Calculations on LiAg3Si2P4 [C2] with DFT-r2SCAN yield a bulk modulus of 82 GPa.